First-principles data

| crystal | case | method | remark | orientationally averaged static dielectric constant | static εr (E ∥ a) | b-axis static k value | static permittivity εc |
|---|---|---|---|---|---|---|---|
| perovskite-phase BaTiO3 with 2 sodium substituted for barium and 1 oxygen vacancy for every 8 formula units | lowest-energy configuration found, zero stress, space group Pm, pseudocubic axes a ≤ b ≤ c, single-domain response at 0 K and constant strain | DFT-PBEsol | the same calculation in r2SCAN+rVV10 missed its lab check; a very soft mode makes the permittivity uncertain along one axis; the cell is polar, so this may be a frozen ferroelectric's response | 161 | 398 | 56.6 | 28.6 |